InTe₂ (0001) [P3̄m1]; rev-vdW-DF2; surface energy: 0.3 J/m2
wurtzite aluminum antimonide (213̄0) [P6₃mc]; r²SCAN+rVV10; surface energy: 0.7 J/m2
beta-silver gallium oxide (100); DFT (r2SCAN); surface energy: 1.0 J/m2
CaCdNb₂O₇ (100) [Ima2]; DFT (PBEsol); surface energy: 1.2 J/m2
Co₄Zn₃Ga₇ (101̄1) [P6₃/mmc]; r²SCAN+rVV10; surface energy: 1.6 J/m2
Hg₃CdIn₂O₄(BO₃)₂ (001) [Pbam]; DFT (r2SCAN); surface energy: 0.6 J/m2
dysprosium borate (DyBO₃) [R3̄c], (101̄7) facet; DFT (r2SCAN); surface energy: 1.1 J/m2
Sr₃La(CN₂)₂F₅ (221̄) [Cm]; DFT (r2SCAN); surface energy: 0.7 J/m2
Na₃La₈CuNb₄O₂₄ (111) [P1̄]; DFT (r2SCAN); surface energy: 0.9 J/m2
Cs₂AuH₂ (103) [I4/mmm]; r²SCAN+rVV10; surface energy: 0.2 J/m2
Li2MgNi2CuAs3 [Amm2], (131) surface, no spin; DFT (r2SCAN); surface energy: 0.9 J/m2
Zr₁₂Ge₅C₈ (0001) [P6̄2m]; DFT (r2SCAN); surface energy: 1.4 J/m2
GeMo2O5 [C2/c], (10-1) surface; r²SCAN+U; surface energy: 1.2 J/m2
Cs₂Hg₂I₄Br₂·H₂O (010) [Pc]; r²SCAN+rVV10; surface energy: 0.2 J/m2
Be₂AsN₃ (010) [Cmc2₁]; DFT (r2SCAN); surface energy: 1.7 J/m2
tristrontium silicate (Sr₃SiO₅) [P6₃mc], (101̄1) facet; DFT (r2SCAN) (remark: may be polar); surface energy: 1.1 J/m2
SrCu₂MnN₂ (110) [P4/nmm]; DFT (r2SCAN); surface energy: 1.1 J/m2
Cu₁₅Cd₈InSi₈Te₈S₂₄ (011̄) [P1]; DFT (r2SCAN); surface energy: 0.4 J/m2
In2V2O7 [Fd-3m], (110) surface; DFT (r2SCAN); surface energy: 1.0 J/m2
Cs₂Ge₂SiO₇ (101) [Pmn2₁]; r²SCAN+rVV10; surface energy: 0.8 J/m2
Mg7PtMo16O56 [P1], (001) surface; DFT (r2SCAN); surface energy: 0.2 J/m2
perovskite yttrium scandate (001); DFT (r2SCAN); surface energy: 1.5 J/m2
AgBiCu₁₅Ga₈Al₇Te₃₂ (011) [P1]; DFT (r2SCAN); surface energy: 0.4 J/m2
monoclinic strontium iron tungstate (101̄); DFT (r2SCAN); surface energy: 1.1 J/m2